Simulation summary

ordered Hf₀.₅Zr₀.₅O₂ (space group Pc, no. 7), hafnium-site tantalum, polar orthorhombic polymorph, (001) planes occupied alternately by hafnium and zirconium, defect with net charge 0, electron spin 1/2 and symmetry close to C1 | PBEsol on HSE06 geometries | net unpaired spin on all hafnium atoms combined 0.03 electrons | net unpaired spin on all oxygen atoms combined 0.26 electrons | net unpaired spin on all tantalum atoms combined 0.55 electrons | net unpaired spin on all zirconium atoms combined 0.17 electrons
monoclinic hafnium dioxide, hafnium-site lead, defect charge +1, electron spin 1/2, point symmetry ~C1 | DD-PBE0 on HSE06 geometries | net unpaired spin on all hafnium atoms combined -0.04 electrons | net unpaired spin on all oxygen atoms combined 1.04 electrons | net unpaired spin on all lead atoms combined 0.00 electrons